DFT results

Q: What does DFT (PBEsol) give for Ni$_{\mathrm{Ga}}^{0}$ in GaLa$_{2}$Ni$_{2}$ in Cmmm (30-atom supercell, referenced to the pure elements)?
A: The E$_{f}$ is 1.18 eV.

Q: What does hybrid DFT (HSE06) give for a neutral Nb interstitial in Ti2TaNbC3 in R3m (28-atom cell, from the pure elements) (remark: doubtful: it includes the strain energy of another functional's geometry)?
A: The E$_{f}$ is 4.86 eV.

Task: estimate the DFT (r2SCAN) result for V$_{\mathrm{Ni}}^{0}$ in AuInNi$_{4}$ in F$\bar{4}$3m (24-atom supercell, referenced to the pure elements) (remark: doubtful).
Answer: E$_{f}$ 0.38 eV

Task: estimate the AM05 result for V$_{\mathrm{Sr}}^{0}$ (6-fold site) in Sr$_{4}$Te$_{3}$ in R$\bar{3}$m (28-site supercell, μ_Sr at the Sr-rich limit) (remark: doubtful: it includes the strain energy of another functional's geometry).
Answer: E$_{f}$ 2.66 eV

Q: What does PET-OMat-S (machine-learned potential) give for W$_{\mathrm{In}}^{0}$ in InTi$_{2}$W in P4/mmm (32-atom supercell, referenced to the pure elements)?
A: The E$_{f}$ is 1.31 eV.

Task: estimate the DFT (r2SCAN) result for Li$_{\mathrm{Ag}}^{0}$ (site 1 of 2) in Ag$_{3}$I$_{4}$Li in I$\bar{4}$2m (32-atom supercell, referenced to the pure elements).
Answer: E$_{f}$ -2.16 eV

Task: estimate the DFT (PBEsol) result for a neutral Hf vacancy in Hf2MnIr in Fm-3m (32-atom cell, from the pure elements).
Answer: E$_{f}$ 4.30 eV

Q: What does MACE-MPA-0+D3(BJ) (machine-learned potential) give for V$_{\mathrm{N}}^{0}$ (site 3 of 4) in Al$_{4}$GeN$_{6}$Zn in Cm (36-atom supercell, referenced to the pure elements)?
A: The E$_{f}$ is 3.46 eV.

Task: estimate the hybrid DFT (HSE06) result for Ru$_{\mathrm{Pt}}^{0}$ in AgPtRu$_{2}$ in Cm (36-atom supercell, referenced to the pure elements) (remark: doubtful: it includes the strain energy of another functional's geometry).
Answer: E$_{f}$ 0.80 eV

Task: estimate the PET-MAD-S 1.6 (machine-learned potential) result for Zr$_{\mathrm{Y}}^{0}$ in N$_{2}$YZr in P4/mmm (32-atom supercell, referenced to the pure elements).
Answer: E$_{f}$ -0.30 eV

Q: What does hybrid DFT (HSE06) give for a neutral W vacancy (site 2 of 3) in HfW3N2 in P4mm (24-atom cell, from the pure elements) (remark: doubtful: it includes the strain energy of another functional's geometry)?
A: The E$_{f}$ is 2.83 eV.

Task: estimate the SevenNet-l3i5 (machine-learned potential) result for V$_{\mathrm{Hf}}^{0}$ in HfNi$_{5}$Sc$_{4}$ in P4/mmm (40-atom supercell, referenced to the pure elements).
Answer: E$_{f}$ 2.21 eV